Q: What does r2SCAN meta-GGA give for MnP-type RuAs (001) (6.3 Å slab)?
A: The calculated electronic band gap is 0.0 eV.